Computed values

DFT-LDA gives hexagonal VSiC2 [P6_3mc] (keeping the WSiC2 lattice) a density of states within about 0.2 eV of the Fermi level of 0.545 states/eV per atom.
RPBE predicts that trigonal HfSiC2 [P3m1] (remark: doubtful) has an electron effective mass of 0.66 electron masses.
HSE06@PBE predicts that orthorhombic Ga3Al3NAs5 [Pmm2] (+0.8% biaxial strain parallel to (001)) has a calculated band gap of 1.12 eV.
DFT (PBEsol) predicts that tetragonal Ta2WMo2 intermetallic [I4mm] (-0.75% biaxial strain parallel to (001)) has a calculated band gap of 0.00 eV.
PBE+D3(BJ) gives TiPI [P3m1] a calculated band gap of 0.63 eV.
DFT-LDA predicts that a sheet of indium(II) sulfide (ε_yy = +3.2%, other strain components zero, y in-plane and ⊥ shortest lattice vector) has an energy relative to the unstrained cell of 6.269 meV/atom and a uniaxial stress, positive in tension of 1.966 N/m.
PBE+D3 predicts that β-trigermanium tetranitride [P6_3/m] (remark: doubtful: it includes the strain energy of another functional's geometry) has a formation energy of -0.10 eV per atom. When Ge3N4 (phase not stated) is measured, the formation enthalpy is -63 kJ/mol.
DFT (PBEsol) predicts that orthorhombic Pb4C3Ge [Amm2] (uniaxially strained by -1% along [001]) has a density of states within about 0.2 eV of the Fermi level of 0.196 states/eV per atom, an energy relative to the unstrained cell of 0.479 meV/atom and a uniaxial stress, positive in tension of -0.673 GPa.
revPBE predicts that Pb3CdS4 [Pmmm] has a formation energy of -0.46 eV per atom.
DFT-LDA gives monoclinic RuCo2Cu intermetallic [Cm] (-1.5% biaxial strain parallel to (100)) a magnetic moment of 0.70 μB per atom.
r2SCAN meta-GGA predicts that hexagonal ordered Ta0.25Nb0.75C [P-6m2] (+2.4% biaxial strain parallel to (0001)) has a density of states within about 0.2 eV of the Fermi level of 0.465 states/eV per atom.
r2SCAN meta-GGA predicts that trigonal Nb6CN2 [P-3m1] has a formation energy of -0.85 eV per atom.
DFT (PBE) gives orthorhombic GaAl5As6 (gallium aluminum arsenide) [Pmm2] (-1.5% biaxial strain parallel to (001)) a calculated band gap of 1.36 eV.
DFT (PBEsol) predicts that a sheet of FeGaO2Cl2 (remark: doubtful) has an electron affinity of 6.20 eV.
PBE+D3(BJ) predicts that hexagonal TePBr [P-6m2] has a density of 5.590 g/cm³, a mean distance to the nearest neighbour of 2.884 Å, a lattice constant a of 3.538 Å, a lattice constant c of 13.07 Å and a mean distance from the Te site to its 6 nearest neighbours of 3.097 Å.
DFT (PBEsol) predicts that orthorhombic NbMoO5 (niobium molybdenum oxide) [Amm2] (+1.2% biaxial strain parallel to (001)) has a longest distance from Nb to its first shell of neighbours of 2.013 Å and a strain normal to the (001) plane of -1.074 %.
DFT (PBE) gives trigonal RhPt2 intermetallic [P-3m1] (+2.25% biaxial strain parallel to (0001)) a strain normal to the (0001) plane of -1.995 %.
GFN1-xTB (tight binding) predicts that monoclinic WMoS2Se2 [Cm] (+0.75% biaxial strain parallel to (100)) (remark: doubtful: it relaxed to a cell whose proportions differ from the given one's by over 8%) has an electron effective mass of 0.99 electron masses.
SevenNet-l3i5+D3(BJ) (machine-learned potential) gives monoclinic SrAl6ZrO12 (strontium aluminum zirconium oxide) [C2] (-3% biaxial strain parallel to (100)) an energy relative to the unstrained cell of 14.14 meV/atom and a mean in-plane stress, positive in tension of -6.398 GPa.
DFT (PBE) predicts that SnGe [Pm] has a volume of 30.5 Å³ per atom.
revTPSS gives monoclinic CoIrNi2CuAl5 [Pm] a magnetic moment of 0.04 μB per atom.
DFT (PBE) predicts that Rb4CuSbBr3 [P-6m2] has a density of 2.978 g/cm³, a mean distance to the nearest neighbour of 3.302 Å, a lattice constant a of 10.27 Å, a lattice constant c of 4.684 Å and a mean distance from the Sb site to its 2 nearest neighbours of 2.342 Å.
EAM (force field) gives orthorhombic CoAgCu intermetallic [Imm2] (P = 3 GPa) a volume of 13.4 Å³ per atom.
revPBE+D3(BJ) predicts that trigonal InAl2As3 (indium aluminum arsenide) [P3m1] (biaxially strained by -3% in the (0001) plane, cell otherwise fixed) has an energy relative to the unstrained cell of 24.49 meV/atom and a mean in-plane stress, positive in tension of -5.643 GPa.
DFT (PBEsol) predicts that tetragonal BST 50/50 [I4mm] has a calculated band gap of 1.82 eV. In the lab, Ba0.5Sr0.5TiO3 (alloy, Pm-3m) shows an optical gap of 3.05 eV (film, spin-coated at 5500 rpm on Si, annealed at 850 C, Tauc plot from reflectance).
MACE-MPA-0 (machine-learned potential) predicts that hexagonal In2ScAlO6 (indium scandium aluminum oxide) [P-6m2] has a bulk modulus of 159 GPa.
PET-OMat-S (machine-learned potential) predicts that PbGe4S5 [I4/mmm] has a volume of 22.3 Å³ per atom.
DFT (PBE) predicts that Hf3VAlSi3 [Pm] (+3.6% uniaxial strain along [010], other dimensions held) has a density of states within about 0.2 eV of the Fermi level of 0.351 states/eV per atom.
DFT (PBE) gives rhombohedral ordered Ge0.25Si0.75 [R3m] (P = 1.5 GPa) a volume of 20.9 Å³ per atom.
DFT-LDA predicts that trigonal Ga4N3P [P3m1] has a formation energy of -0.51 eV per atom.
DFT (PBEsol) predicts that Co5Cu3 [Fmm2] (-1.5% biaxial strain in the (010) plane) has a volume of 10.5 Å³ per atom.
r2SCAN meta-GGA gives Pb4SnS5 [Immm] (+6.75% shear strain between [100] and [001]) a mean distance to the nearest neighbour of 2.859 Å, a shortest distance from Pb to its first shell of neighbours of 2.871 Å and a longest distance from Pb to its first shell of neighbours of 3.117 Å.